{"formula": "gaseous Ta(SiH3)Cl4", "case": "name: tetrachloro(silyl)tantalum", "xc": "ωB97M-V//ωB97X-D3(BJ)", "contribution of tantalum 5d atomic orbitals to the molecular orbital holding the excess electron in the relaxed anion [%]": 73, "contribution of chlorine 3p atomic orbitals to the molecular orbital holding the excess electron in the relaxed anion [%]": 20, "excess-electron MO fraction outside the free atoms' occupied AO shells (optimized anion) [%]": 6, "RMS orbital radius of the additional electron in the relaxed negative ion [angstrom]": 1.7}
{"formula": "gaseous TaBr5", "case": "name: tantalum pentabromide", "xc": "ωB97M-V//ωB97X-D3(BJ)", "contribution of tantalum 5d atomic orbitals to the molecular orbital holding the excess electron in the relaxed anion [%]": 68, "contribution of bromine 4p atomic orbitals to the molecular orbital holding the excess electron in the relaxed anion [%]": 26, "excess-electron MO fraction outside the free atoms' occupied AO shells (optimized anion) [%]": 6, "RMS orbital radius of the additional electron in the relaxed negative ion [angstrom]": 1.8}
{"formula": "gaseous TaCl3I", "case": "name: trichloroiodotantalum", "xc": "ωB97M-V//ωB97X-D3(BJ)", "contribution of tantalum 5d atomic orbitals to the molecular orbital holding the excess electron in the relaxed anion [%]": 70, "contribution of chlorine 3p atomic orbitals to the molecular orbital holding the excess electron in the relaxed anion [%]": 16, "contribution of iodine 5p atomic orbitals to the molecular orbital holding the excess electron in the relaxed anion [%]": 8, "excess-electron MO fraction outside the free atoms' occupied AO shells (optimized anion) [%]": 7, "RMS orbital radius of the additional electron in the relaxed negative ion [angstrom]": 1.8}
{"formula": "gaseous TaF2(NH2)", "case": "name: amidodifluorotantalum", "xc": "ωB97M-V//ωB97X-D3(BJ)", "contribution of tantalum 5d atomic orbitals to the molecular orbital holding the excess electron in the relaxed anion [%]": 83, "contribution of tantalum 6s atomic orbitals to the molecular orbital holding the excess electron in the relaxed anion [%]": 9, "RMS orbital radius of the additional electron in the relaxed negative ion [angstrom]": 1.5}
{"formula": "gaseous TaClBr3", "case": "name: tribromochlorotantalum", "xc": "ωB97M-V//ωB97X-D3(BJ)", "contribution of tantalum 5d atomic orbitals to the molecular orbital holding the excess electron in the relaxed anion [%]": 70, "contribution of bromine 4p atomic orbitals to the molecular orbital holding the excess electron in the relaxed anion [%]": 18, "contribution of chlorine 3p atomic orbitals to the molecular orbital holding the excess electron in the relaxed anion [%]": 5, "excess-electron MO fraction outside the free atoms' occupied AO shells (optimized anion) [%]": 6, "RMS orbital radius of the additional electron in the relaxed negative ion [angstrom]": 1.8}
{"formula": "gaseous Ta(NEt)I3", "case": "name: (ethylimido)triiodotantalum", "xc": "ωB97M-V//ωB97X-D3(BJ)", "contribution of tantalum 5d atomic orbitals to the molecular orbital holding the excess electron in the relaxed anion [%]": 69, "contribution of iodine 5p atomic orbitals to the molecular orbital holding the excess electron in the relaxed anion [%]": 22, "excess-electron MO fraction outside the free atoms' occupied AO shells (optimized anion) [%]": 6, "RMS orbital radius of the additional electron in the relaxed negative ion [angstrom]": 1.9}